InMgSr (space group P4/nmm) by r²SCAN → L* value 83, CIELAB a* -4, b* 14, chroma in the CIE L*a*b* colour space 15
AlAu4Mg2Ca (space group R-3m) by r²SCAN → L* value 85, CIELAB a* 2, b* -4, chroma in the CIE L*a*b* colour space 4
L21 InPd2Y by r²SCAN → L* value 75, CIELAB a* 9, b* 36, chroma in the CIE L*a*b* colour space 37
ZnAu6Ge2 (space group C2/m) by r²SCAN → L* value 87, CIELAB a* 0.00, b* 4, chroma in the CIE L*a*b* colour space 4
AlRu6Hf5 (space group Immm) by r²SCAN → L* value 75, CIELAB a* 2, b* 4, chroma in the CIE L*a*b* colour space 4
InCoSb (space group F-43m) by r²SCAN → L* value 79, CIELAB a* -5, b* 14, chroma in the CIE L*a*b* colour space 15
ZnBi (space group P63/mmc) by r2SCAN+rVV10 → L* value 87, CIELAB a* 1, b* -6, chroma in the CIE L*a*b* colour space 6
In4Pd4Sr3 (space group Immm) by r²SCAN → L* value 78, CIELAB a* 4, b* 11, chroma in the CIE L*a*b* colour space 11
CoMnCrSi (space group F-43m) by r²SCAN → L* value 78, CIELAB a* -3, b* -3, chroma in the CIE L*a*b* colour space 4
TiYB4 (space group P6/mmm) by r²SCAN → L* value 73, CIELAB a* -3, b* 0.00, chroma in the CIE L*a*b* colour space 3
Sc8Ru2Zn (space group Imm2) by r²SCAN → L* value 77, CIELAB a* 0.00, b* 2, chroma in the CIE L*a*b* colour space 2
Al20Ti2Yb (space group Fd-3m) by r²SCAN → L* value 87, CIELAB a* 0.00, b* 1, chroma in the CIE L*a*b* colour space 1
SnTi5 (space group P-62m) by r²SCAN → L* value 80, CIELAB a* -3, b* 3, chroma in the CIE L*a*b* colour space 4
PtSr2LiN2 (space group Pmmm) by r²SCAN → L* value 62, CIELAB a* 8, b* 3, chroma in the CIE L*a*b* colour space 8
CuTa4Ge (space group P4/mcc) by r²SCAN → L* value 78, CIELAB a* -2, b* 1, chroma in the CIE L*a*b* colour space 2
RhK2N2 (space group P-3m1) by r²SCAN → L* value 74, CIELAB a* -2, b* -1, chroma in the CIE L*a*b* colour space 2
NiCo2Hf (space group P4/mmm) by r²SCAN → L* value 82, CIELAB a* -2, b* 1, chroma in the CIE L*a*b* colour space 3
Mg5Rh2Au (space group Pbam) by r²SCAN → L* value 78, CIELAB a* 0.00, b* 0.00, chroma in the CIE L*a*b* colour space 1
MnZr2Mg (space group P4/mmm) by r²SCAN → L* value 80, CIELAB a* 1, b* 0.00, chroma in the CIE L*a*b* colour space 1
Pd4Sr3Ge4 (space group Immm) by r²SCAN → L* value 79, CIELAB a* -3, b* 10, chroma in the CIE L*a*b* colour space 11
AgLa2 (space group I4/mmm) by r²SCAN → L* value 82, CIELAB a* 1, b* 5, chroma in the CIE L*a*b* colour space 5
La2Sb (space group I4/mmm) by r2SCAN+rVV10 → L* value 71, CIELAB a* 0.00, b* 4, chroma in the CIE L*a*b* colour space 4
VTaGeC (space group P63mc) by r²SCAN → L* value 75, CIELAB a* -2, b* -2, chroma in the CIE L*a*b* colour space 3
Mg6GaSn2 (space group Immm) by r²SCAN → L* value 77, CIELAB a* -2, b* -16, chroma in the CIE L*a*b* colour space 16
Zr2As (space group I4/mmm) by r²SCAN → L* value 78, CIELAB a* 4, b* 7, chroma in the CIE L*a*b* colour space 8
AlPd8Si2 (space group C2/m) by r²SCAN → L* value 79, CIELAB a* 0.00, b* 3, chroma in the CIE L*a*b* colour space 3
Mg8Au2In3 (space group Cmmm) by r²SCAN → L* value 87, CIELAB a* 4, b* 3, chroma in the CIE L*a*b* colour space 5
In3Pt12Nb (space group P4/mmm) by r²SCAN → L* value 84, CIELAB a* -2, b* 5, chroma in the CIE L*a*b* colour space 5
Pd6SrAs2 (space group P4/mmm) by r²SCAN → L* value 79, CIELAB a* 1, b* 0.00, chroma in the CIE L*a*b* colour space 1
Au2Mg9Sr (space group I41/amd) by r²SCAN → L* value 89, CIELAB a* 1, b* 1, chroma in the CIE L*a*b* colour space 2
Mg3Cu8Sn (space group R3m) by r²SCAN → L* value 86, CIELAB a* 0.00, b* 3, chroma in the CIE L*a*b* colour space 3
TiZrSc (space group P-3m1) by r²SCAN → L* value 81, CIELAB a* 0.00, b* 2, chroma in the CIE L*a*b* colour space 2